We ran DFT-r2SCAN on the (100) surface of TaPd3 [Pmmn] (4.5 Å film) and found that its computed band gap is 0.00 eV. When a Mn dopant on a Si site (site 3 of 3) in beta′-Mg9Si5 (1 in every 10 substituted) is calculated with r2SCAN+rVV10 (remark: doubtful: it includes the strain energy of another functional's geometry), the substitutional energy is 2.15 eV.